DFT results

W6Mo in Fmmm, orthorhombic, (001) facet, 15.6-Å-thick slab | DFT-PBEsol | electron work function: 4.9 eV
ordered CdS0.8Se0.2 in R-3m, rhombohedral, (11-20) facet, 5.8-Å-thick slab | r²SCAN+D4 | N(E) within ~0.2 eV of EF: 0.237 states/eV per atom
AuSn2Sb in R-3m, (11-20) surface, 6.3 Å film | DFT-HSE06 (remark: doubtful: it includes the strain energy of another functional's geometry) | surface formation energy: 0.5 J/m2
SrPt2GaGe in P4/nmm, tetragonal, (100) facet, 4.3-Å-thick slab | DFT-r2SCAN (remark: doubtful) | N(E) within ~0.2 eV of EF: 0.419 states/eV per atom
CsCu4S3 in P4/mmm, tetragonal, point defect O_{i}^{0}, 32 atoms per supercell, pure elements as reference | DFT-r2SCAN | defect formation energy: -0.9 eV
Ba4Sn3O10 in I4/mmm, tetragonal, point defect Ta_{Sn} (site 2 of 2), on 1 of 6 sublattice sites | DFT-PBEsol | substitution energy: -3.8 eV
Sr5Ga2Bi in Fmmm, orthorhombic, point defect Zn_{Ga}, on 1 of 8 sublattice sites | DFT-r2SCAN (remark: doubtful: the average over energy may be far from the value at the Fermi level itself, and can even change the other way) | N(E) within ~0.4 eV of EF: 0.796 states/eV per atom
Mo3RuIrPt in Amm2, orthorhombic, point defect Ru_{Pt}^{0} (site 1 of 2), 36-atom supercell | DFT-r2SCAN | N(E) within ~0.4 eV of EF: 0.781 states/eV per atom
CsIF in I4/mmm, (110) surface, 9.3 Å film | DFT-r2SCAN | surface formation energy: 0.1 J/m2
ordered Ca3Ga0.5Al0.5 in I4/mmm, tetragonal, (100) facet, 13.1-Å-thick slab | MACE-MPA-0 (machine-learned potential) | surface formation energy: 0.5 J/m2
Sc2SbSe in Pnma, orthorhombic | DFT (LDA) | N(E) within ~0.4 eV of EF: 0.533 states/eV per atom
Y4Sc3 in I4/mmm, tetragonal, (101) facet, 13.6-Å-thick slab | optPBE-vdW (remark: doubtful: it includes the strain energy of another functional's geometry) | surface formation energy: 1.2 J/m2
rutile germanium dioxide, point defect Ru_{Ge}, on 1 of 16 sublattice sites | DFT-r2SCAN (remark: doubtful) | largest atomic spin magnetic moment: 1.246 Bohr magnetons
PdAu2Al6 in C2/m, neutral Au vacancy, 45-atom cell | DFT-HSE06 | N(E) within ~0.4 eV of EF: 0.280 states/eV per atom
MnNiF6 in R-3, rhombohedral, (11-20) facet, 12.4-Å-thick slab | HISS | ionisation energy: 9.8 eV
PtNb2Se6 in C2/m, monoclinic, sheet, thickness 1 layer | HSE06+D3(BJ) | N(E) within ~0.2 eV of EF: 0.144 states/eV per atom
Sr2ZnGa4Al3 in P-4m2, tetragonal, point defect V_{Ga}^{0} (site 1 of 3), 30-atom supercell | DFT-HSE06 | N(E) within ~0.4 eV of EF: 0.244 states/eV per atom
ScZrRuIr in F-43m, cubic, point defect Hf_{Sc}, on 1 of 8 sublattice sites | DFT-r2SCAN | substitution energy: 0.2 eV
V2Se3 in P21/m, P substituting for Se (3-fold site), 1 in 18 | PET-OMat-S (machine-learned potential) | substitution energy: 0.9 eV
Ta5NbMo6 in Immm, neutral B interstitial, 24-atom cell | DFT-PBEsol | N(E) within ~0.4 eV of EF: 0.628 states/eV per atom
ordered CdS0.8Te0.2 in I-4m2, tetragonal, (100) facet, 6.3-Å-thick slab | DFT-HSE06 | calculated energy gap: 1.9 eV; vs observed: CdS0.8Te0.2 (alloy): optical gap = 2.0 eV (film, direct allowed transition, Tauc plot)
SrMgAu2Zn2 in P-3m1, trigonal, (11-20) facet, 9.0-Å-thick slab | rMS-RPBEl (remark: doubtful: it includes the strain energy of another functional's geometry) | surface formation energy: 0.9 J/m2
Cs2NaLiTe2 in P-4m2, tetragonal, point defect Br_{Te}, on 1 of 8 sublattice sites | DFT-HSE06 | calculated largest energy gap near the Fermi level: 2.713 eV | calculated HOMO-LUMO energy gap ΔEHL: 0.000 eV
CrAu8Ag2 in P-1, triclinic, (001) facet, 7.6-Å-thick slab | DFT-HSE06 (remark: not the ground state) | N(E) within ~0.2 eV of EF: 0.250 states/eV per atom | spin polarization ratio near the Fermi energy: -9.31 % | largest atomic spin magnetic moment: 4.124 Bohr magnetons
Fe10Ga5Sn in Immm, orthorhombic | DFT-r2SCAN | N(E) within ~0.4 eV of EF: 0.568 states/eV per atom | spin polarization ratio near the Fermi energy: -42.94 % | largest atomic spin magnetic moment: 2.657 Bohr magnetons
ScNiZn4 in Pmma, orthorhombic, point defect La_{Sc}, on 1 of 4 sublattice sites | DFT-PBEsol | N(E) within ~0.4 eV of EF: 0.515 states/eV per atom
Rb3LuF6 in C2/m, monoclinic, point defect Cl_{F} (3-fold site), on 1 of 18 sublattice sites | DFT-HSE06 | calculated largest energy gap near the Fermi level: 6.996 eV | calculated HOMO-LUMO energy gap ΔEHL: 6.996 eV
PdIn in Pm-3m, cubic, point defect Be_{Pd}, on 1 of 16 sublattice sites | DFT-r2SCAN (remark: doubtful) | substitution energy: 2.3 eV
BaMoO3 in P63/mmc, hexagonal, point defect Bi_{Mo}, on 1 of 8 sublattice sites | r²SCAN+SOC | N(E) within ~0.4 eV of EF: 0.358 states/eV per atom
Ba4SrB3N6 in Im-3m, cubic, point defect O_{i}^{0}, 28-atom supercell | DFT-PBEsol | largest atomic shift in the host crystal: 2.296 angstrom
La2Ru3CoGa4 in C222, orthorhombic, point defect Cu_{Ru} (site 2 of 3), on 1 of 9 sublattice sites | DFT-HSE06 (remark: doubtful: the average over energy may be far from the value at the Fermi level itself, and can even change the other way) | N(E) within ~0.4 eV of EF: 0.331 states/eV per atom
La3Cu4P4O2 in I4/mmm, tetragonal, point defect Cu_{P}^{0} (4-fold site), 26-atom supercell | DFT-r2SCAN | N(E) within ~0.4 eV of EF: 0.166 states/eV per atom